Computed values

According to DD-r2SCANH with spin-orbit coupling, rhombohedral CdLaNO (R-3m) has a difference between the lowest direct and fundamental band gaps (E_dir − Eg) in DD-r2SCANH of 0.05 eV.
At the HSE06 level, monoclinic BaCa11Se10Si4 (P21/m) shows a calculated min. direct gap of 1.21 eV and a calculated energy gap including spin-orbit interaction of 1.21 eV.
At the r2SCAN level, NaIrSi2 (Cmcm) shows an enthalpy of formation of -0.4 eV atom⁻¹.
At the r2SCAN level, the (1-10) surface of (NH4)3NaSn4F12 (P1) shows a specific surface energy of 0.2 J/m².
At the r2SCAN level, rhombohedral C7Sc4Ta3 (R-3m) shows a mass per unit volume of 8.08 g cm⁻³, a decomposition energy (negative if stable) of 49 meV/atom, a cohesive energy (E_coh) of 7.41 eV atom⁻¹ and a density of states at the Fermi level of 0.21 per eV per atom.
According to r2SCAN, the (103) tetragonal Co2Si2Y surface (I4/mmm) (non-spin-polarized) has a specific surface energy of 1.9 J/m².
At the a search for hops corrected in HSE06 (with a learned potential, which alone relaxed some or all structures) level, LiCa2YO4 (I41/amd) (ion: Cu, by: interstitial, directions: 1) shows an Em (Cu_i, lowest-barrier path, HSE06) of 3.65 eV.
According to r2SCAN, Ga7AlO12 (P-1) has an atomic volume of 10 Å³/atom.
At the r2SCAN+U level, monoclinic In4O24PbV6Zn (C2/m) (element: O) shows an E_f(V_O) at the surface of -0.20 eV.
At the r2SCAN level, orthorhombic AuLa3N (Pnma) shows a ⟨γ⟩_Wulff of 0.89 J/m², a relative area of the most exposed facet family in the Wulff construction of 18 %, an equilibrium morphology flatness of 1.05, an elongation of the equilibrium crystal habit of 1.04, a sphericity Ψ of the equilibrium particle shape of 0.97 and a formation energy of a 5 nm nanoparticle of -0.853 eV atom⁻¹.
According to r2SCAN+rVV10, the (001) orthorhombic CuS2Y surface (Pnma) has a specific surface energy of 0.7 J/m².
According to r2SCAN+rVV10, LiBeB5As (C2/m) has a shear modulus G of 120 GPa and a modulus of elasticity in tension of 282 GPa.
At the r2SCAN level, a dilute Sb impurity in rhombohedral Co3CuSi4 (R3) shows an antimony heat of solution of 2.62 eV, a heat of solution of antimony at its solubility limit of 2.62 eV, a volume change per Sb solute atom of 10.8 Å3 and an enthalpy of solution at saturation relative to that from the pure element of 0.00 eV.
According to r2SCAN, SnGeTeS (P63mc) has an atomic volume of 29 Å³/atom.
According to r2SCAN, the (211) cubic La2O7Pd2 surface (Fd-3m) has an electron work function of 5.0 eV.
According to r2SCAN, FeTa2O6 (P42/mnm) has a net spin moment of 0.0 μB/atom.